Computed values

r²SCAN+U predicts that CuMgFeO3 (space group P3m1) has a ΔE_f of -1.80 eV per atom. r²SCAN predicts that InZrN (space group P4/nmm) has a ΔE_f of -1.07 eV per atom. r²SCAN gives cubic tantalum nitride Ta3N4 (space group I-43d) a ΔE_f of -0.86 eV per atom. PBEsol gives triclinic Al2Ge2O7 (space group P1) a ΔE_f of -2.30 eV per atom. r²SCAN gives tetragonal MgGe2As2 (space group I4_1/amd) a ΔE_f of -0.23 eV per atom. r²SCAN predicts that monoclinic Sr2AlGeRu2O10 (space group P2/c) has a ΔE_f of -2.19 eV per atom. r²SCAN+U predicts that tetragonal SrLuCuFeO5 (space group P4mm) has a ΔE_f of -2.46 eV per atom. r²SCAN+rVV10 gives rhombohedral Y2CoSe2F4 (space group R3m) a ΔE_f of -3.07 eV per atom. r²SCAN gives Cu3IrO5 (space group P2/m) a ΔE_f of -0.74 eV per atom. r²SCAN+U predicts that triclinic AuCrTiMoO6 (space group P1) has a ΔE_f of -2.04 eV per atom. r²SCAN gives MgMnGe (space group P4/nmm) a ΔE_f of -0.30 eV per atom. r²SCAN predicts that monoclinic magnesium ruthenium oxide MgRu2O5 (space group C2/m) has a ΔE_f of -1.59 eV per atom. r²SCAN gives CrGa4Ge (space group C2) a ΔE_f of -0.04 eV per atom. r²SCAN predicts that MnCo3Ni4B4 (space group P-3m1) has a ΔE_f of -0.01 eV per atom. r²SCAN gives trigonal U-Co-Ni compound U5Co3Ni (space group P3m1) a ΔE_f of -0.09 eV per atom. r²SCAN gives LaFeC2 (space group Cc) a ΔE_f of -0.20 eV per atom.